{"formula": "Fe4Pt4AlGa", "sg": "P2/m, monoclinic", "xc": "MACE-MPA-0 (machine-learned potential)", "G_Hill [GPa]": 58.13, "VRH-averaged elastic modulus E [GPa]": 157.6, "largest normal-mode wavenumber at the simulation cell's Brillouin-zone center [cm⁻¹]": 298.2, "enthalpy of mixing ΔH_mix from the C2/m end members Fe2Pt2Al and Fe2Pt2Ga [meV atom⁻¹]": -0.572, "Voigt-Reuss-Hill Poisson ratio ν_VRH": 0.356, "speed of sound (longitudinal, polycrystalline) [km s⁻¹]": 4.468}
{"formula": "Sc6Ga2N", "sg": "Fm-3m, cubic", "xc": "PET-OMat-S (machine-learned potential)", "G_Hill [GPa]": 57.06, "VRH-averaged elastic modulus E [GPa]": 138.6, "elastic modulus C11 [GPa]": 146.6, "elastic modulus C12 [GPa]": 47.87, "elastic modulus C44 [GPa]": 62.87, "Voigt-Reuss-Hill Poisson ratio ν_VRH": 0.214}